Relaxed structures from a DFT study of the reaction CH3CH2OH* + Cl* → CH3CH2O* + HCl* on Mo(110) precovered with 8.0 Cl per nm²

They can include metastable forms and reference structures, such as a clean host or a free molecule. Learned potentials proposed many of the starting structures, and made any amorphous part.

A slab (Cl9Mo64), relaxed in rev-vdW-DF2 with the first 32 atoms held:
73
Lattice="10.9074 0 0 -3.6358 10.2836 0 0 0 25" pbc="T T F"
Mo 0 0 6
Mo 2.727 0 6
Mo 5.454 0 6
Mo 8.181 0 6
Mo -0.909 2.571 6
Mo 1.818 2.571 6
Mo 4.545 2.571 6
Mo 7.272 2.571 6
Mo -1.818 5.142 6
Mo 0.909 5.142 6
Mo 3.636 5.142 6
Mo 6.363 5.142 6
Mo -2.727 7.713 6
Mo 0 7.713 6
Mo 2.727 7.713 6
Mo 5.454 7.713 6
Mo 0.909 1.285 8.226
Mo 3.636 1.285 8.226
Mo 6.363 1.285 8.226
Mo 9.089 1.285 8.226
Mo 0 3.856 8.226
Mo 2.727 3.856 8.226
Mo 5.454 3.856 8.226
Mo 8.181 3.856 8.226
Mo -0.909 6.427 8.226
Mo 1.818 6.427 8.226
Mo 4.545 6.427 8.226
Mo 7.272 6.427 8.226
Mo -1.818 8.998 8.226
Mo 0.909 8.998 8.226
Mo 3.636 8.998 8.226
Mo 6.363 8.998 8.226
Mo 5.437 0.004 10.435
Mo 8.163 0.012 10.411
Mo 7.262 2.585 10.435
Mo 10 2.563 10.428
Mo 0.898 5.15 10.428
Mo -2.705 7.697 10.431
Mo 2.735 7.714 10.428
Mo 2.728 0.008 10.482
Mo 1.831 2.547 10.505
Mo 4.558 2.561 10.526
Mo 3.663 5.137 10.505
Mo 6.355 5.138 10.482
Mo -1.802 5.162 10.467
Mo -0.014 7.691 10.468
Mo 5.462 7.707 10.478
Mo -3.628 10.278 10.478
Mo 8.162 3.807 12.506
Mo 0.948 9.031 12.506
Mo 6.326 9.024 12.549
Mo 9.123 1.237 12.604
Mo 0.881 1.282 12.648
Mo 2.686 3.885 12.553
Mo 4.538 6.456 12.648
Mo 3.692 8.984 12.605
Mo 6.426 1.242 12.657
Mo -0.004 3.827 12.663
Mo -0.89 6.413 12.666
Mo 1.845 6.44 12.663
Mo 7.284 6.464 12.663
Mo -1.849 8.975 12.664
Mo 3.687 1.262 12.839
Mo 5.493 3.817 12.841
Cl 5.163 0.098 14.576
Cl 2.013 0.293 14.612
Cl -0.511 2.181 14.583
Cl 7.082 2.813 14.576
Cl 0.457 5.461 14.572
Cl 5.848 5.717 14.611
Cl -2.154 7.308 14.608
Cl 3.227 7.467 14.583
Cl 3.727 3.149 14.652
